Q: What does r²SCAN+rVV10 give for Ba1 Co1 F6 (space group No. 166)?
A: The maximum spin magnetic moment on a single atom is 3.475 Bohr magnetons.